DFT results

initially bare Al(100), after adsorbing 3.1 F per nm², removal of one surface atom as AlF(g), 1.27 nm² cell | RPBE//r²SCAN+rVV10 (remark: not checked against measurements; a rebuilt layer, which a real surface needn't reach; an upper bound) | ΔE_rem (minimum over sites found, any ligands supplied by the surface): 1.73 eV
perovskite (SrTiO3)_8 containing 1 Sr-site La and 1 Ti-site Ga, one SQS supercell relaxed to zero stress, P1 symmetry, apc ≤ bpc ≤ cpc, monodomain, fixed-strain response at T = 0 K | r²SCAN+rVV10 with PBEsol's Born charges and ε∞ (remark: this method missed its lab check; a very soft mode makes the permittivity uncertain along one axis; functionals disagree on how polar it is; the cell is polar, so this may be a frozen ferroelectric's response; its symmetry isn't settled; omits the quantum motion that keeps real SrTiO3 non-polar) | directionally averaged static relative permittivity εr: 343 | zero-frequency relative permittivity along a: 294 | total (electronic + ionic) dielectric constant along b: 362 | c-axis static dielectric constant: 373
gas-phase dissociative ionization e⁻ + RuEt(CO)2 → RuEt(CO)⁺ (rearranged) + CO + 2 e⁻ | B2GP-PLYP-D3(BJ)//ωB97X-D3(BJ) (remark: not checked against measurements; a ground state's spin is unsure) | reaction threshold energy from thermochemistry at 0 K: 8.94 eV
a free-standing (100) film of 2 cation layers cut from polar orthorhombic (Pca21) ZrO2, polar axis c, in-plane lattice relaxed, with areas as cut, bare | r²SCAN on r²SCAN+rVV10 geometries (remark: not checked against measurements) | ΔE_bulk of the parent phase relative to the m-phase (P21/c): 50.0 meV per cation
pristine (001) facet of monoclinic-phase WO3, ordered monolayer of the phosphonic acid C11H25O4P (R-PO(OH)2 → RPO3H* + H*, R = 11-hydroxyundecyl, H* on a surface anion) | optB88-vdW on rev-vdW-DF2 geometries (remark: this kind of calculation missed its lab check; at one density or more, protons moved, so the layer isn't quite the equation's product) | optimal packing density in terms of energy per molecule, comparing 1.84 and 3.69: 3.69 molecules/nm²
zinc-blende GaP, H_i, charge 0, spin 1/2, about C3v symmetry, nucleus: P with 4 Ga at 2.36 Å, 5.96 Å from the atom with the most spin, mean of 3 alike | PBEsol on HSE06 geometries (remark: this charge is never the stable one) | spin density integrated over the atom's Voronoi cell: 0.013 electrons
amorphous SiO2 with 4.1 OH groups/nm², C atom (in C12H31MoN4; bonded to N and 3 C; one of 2 alike) of reacted Mo(NtBu)2(NMe2)2 (turned into C12H31MoN4 (with H from the slab, on O)), adsorbate coverage of 0.34 per nm² | PBEsol ΔSCF on r²SCAN+rVV10 geometries (remark: its lab check passed, but had no case like this; one small patch, and a learned potential made the glass; the surface is metastable, as it has a lower form; other products may be lower) | C 1s core ionization energy (relative to the vacuum level of the surface with no adsorbate, calibrated using one experimental peak): 291.10 eV
zinc-blende GaAs, H_As | DD-RSH-CAM (remark: a further charge may be stable) | max. stable charge state q: 2 e | lowest stable charge state: -2 e